Simulation summary

* CdInBr3 (space group Pnma): r2SCAN+rVV10 ρ_calc 5.27 g/cm3, energy relative to competing phases -1 meV/atom, cohesive energy of the solid 2.61 eV/atom
* W₂TmNaO₈ (space group P2/c): r2SCAN ρ_calc 7.82 g/cm3, energy relative to competing phases -23 meV/atom
* PbCa₂O₄ (space group Pbam): r2SCAN ρ_calc 6.04 g/cm3, energy relative to competing phases -41 meV/atom, cohesive energy of the solid 4.97 eV/atom
* Ti₅Na₄O₁₂ (space group P3̄): r2SCAN ρ_calc 3.73 g/cm3, energy relative to competing phases -14 meV/atom, cohesive energy of the solid 5.92 eV/atom
* Pb15TiO17 (space group Pmm2): r2SCAN+rVV10 ρ_calc 9.25 g/cm3, energy relative to competing phases 5 meV/atom, cohesive energy of the solid 4.49 eV/atom
* CuInMo2O8 (space group C2/c): r2SCAN ρ_calc 6.04 g/cm3, energy relative to competing phases -3 meV/atom, cohesive energy of the solid 5.22 eV/atom
* HgK₂Te₂ (space group Ibam): r2SCAN+rVV10 ρ_calc 4.72 g/cm3, energy relative to competing phases -25 meV/atom, cohesive energy of the solid 2.40 eV/atom
* Ba4TiN4 (space group P-1): r2SCAN ρ_calc 5.68 g/cm3, energy relative to competing phases 44 meV/atom, cohesive energy of the solid 4.57 eV/atom
* Sr4GeAs4 (space group P-43n): r2SCAN+rVV10 ρ_calc 4.59 g/cm3, energy relative to competing phases -30 meV/atom, cohesive energy of the solid 3.87 eV/atom
* tetradymite (Bi2Te2S) (space group R-3m): r2SCAN+rVV10 ρ_calc 7.34 g/cm3, energy relative to competing phases -8 meV/atom, cohesive energy of the solid 2.98 eV/atom [experiment: density = 7.3 g/cm³ (tetradymite, natural mineral)]
* NbCu₆O₈ (space group I422): r2SCAN ρ_calc 5.25 g/cm3, energy relative to competing phases 122 meV/atom, cohesive energy of the solid 4.62 eV/atom, total DOS at the Fermi energy 0.32 per eV per atom
* W18O49 (space group P2/m): r2SCAN+U+rVV10 ρ_calc 7.71 g/cm3, energy relative to competing phases 9 meV/atom, total DOS at the Fermi energy 0.10 per eV per atom [experiment: density = 7.78 g/cm³ (γ, theoretical (X-ray) density)]
* HfAs (space group Fm3̄m): r2SCAN ρ_calc 10.70 g/cm3, cohesive energy of the solid 5.67 eV/atom, total DOS at the Fermi energy 0.445 per eV per atom
* BaPt2P3 (space group P21/c): r2SCAN ρ_calc 7.58 g/cm3, energy relative to competing phases -20 meV/atom, cohesive energy of the solid 4.97 eV/atom
* Mn4GaAl (space group P-1): r2SCAN ρ_calc 6.09 g/cm3, energy relative to competing phases 33 meV/atom, cohesive energy of the solid 3.41 eV/atom, total DOS at the Fermi energy 0.61 per eV per atom
* In₂K₂Te₃ (space group C2/m): r2SCAN+rVV10 ρ_calc 4.40 g/cm3, energy relative to competing phases -21 meV/atom, cohesive energy of the solid 2.97 eV/atom
* CaSr₈Ba₇O₁₆ (space group R3̄m): r2SCAN0 ρ_calc 5.50 g/cm3, energy relative to competing phases 40 meV/atom
* Hg₃Rb₂Se₄ (space group Ibam): r2SCAN+rVV10 ρ_calc 6.61 g/cm3, energy relative to competing phases -43 meV/atom, cohesive energy of the solid 2.33 eV/atom
* In₃AsS₃ (space group R3m): r2SCAN ρ_calc 4.59 g/cm3, cohesive energy of the solid 3.32 eV/atom
* Nb₃Ge₂ (space group P6₃/mcm): r2SCAN ρ_calc 8.39 g/cm3, energy relative to competing phases 31 meV/atom, cohesive energy of the solid 5.92 eV/atom, total DOS at the Fermi energy 0.51 per eV per atom
* AgLa₃SiSe₇ (space group P6₃): r2SCAN+rVV10 ρ_calc 5.95 g/cm3, energy relative to competing phases -45 meV/atom, cohesive energy of the solid 4.97 eV/atom
* Zr₄C₂O (space group C2/m): r2SCAN ρ_calc 6.61 g/cm3, energy relative to competing phases 55 meV/atom, cohesive energy of the solid 7.26 eV/atom, total DOS at the Fermi energy 0.35 per eV per atom
* WLa₄Si₅O₁₈ (space group P1): r2SCAN ρ_calc 4.82 g/cm3, cohesive energy of the solid 6.67 eV/atom
* NiAs-type BiRh (space group P6₃/mmc): r2SCAN ρ_calc 12.30 g/cm3, energy relative to competing phases -23 meV/atom, cohesive energy of the solid 4.03 eV/atom, total DOS at the Fermi energy 0.60 per eV per atom [experiment: density = 12.65 g/cm³ (pycnometric)]
* Sc2ZrO (space group Cmmm): r2SCAN+rVV10 ρ_calc 4.69 g/cm3, energy relative to competing phases 39 meV/atom, cohesive energy of the solid 5.92 eV/atom, total DOS at the Fermi energy 0.89 per eV per atom
* SrWO4 (space group P4/nbm): r2SCAN ρ_calc 6.38 g/cm3, energy relative to competing phases 46 meV/atom, cohesive energy of the solid 6.37 eV/atom [experiment: SrWO4 (tetragonal, I41/a): density = 6.372 g/cm³ (X-ray)]
* GaV₄C₂ (space group P6₃/mmc): r2SCAN ρ_calc 6.24 g/cm3, energy relative to competing phases -1 meV/atom, cohesive energy of the solid 5.83 eV/atom, total DOS at the Fermi energy 0.46 per eV per atom
* Mo₄Gd₄O₁₁ (space group Pbam): r2SCAN+U ρ_calc 7.65 g/cm3, energy relative to competing phases 112 meV/atom
* Ag2Zn3F8 (space group C2/m): r2SCAN ρ_calc 5.20 g/cm3, energy relative to competing phases 57 meV/atom, cohesive energy of the solid 3.42 eV/atom
* NbGe₂ (space group P6₂22): r2SCAN ρ_calc 8.15 g/cm3, energy relative to competing phases -33 meV/atom, cohesive energy of the solid 5.06 eV/atom, total DOS at the Fermi energy 0.47 per eV per atom [experiment: density = 8.295 g/cm³ (CrSi2 type, X-ray density)]
* CeCu4Al (space group Cmmm): PBEsol ρ_calc 7.68 g/cm3, energy relative to competing phases 17 meV/atom, total DOS at the Fermi energy 1.21 per eV per atom
* Ag₃CaBa (space group Cmcm): r2SCAN+rVV10 ρ_calc 5.97 g/cm3, energy relative to competing phases 17 meV/atom, cohesive energy of the solid 3.04 eV/atom, total DOS at the Fermi energy 0.47 per eV per atom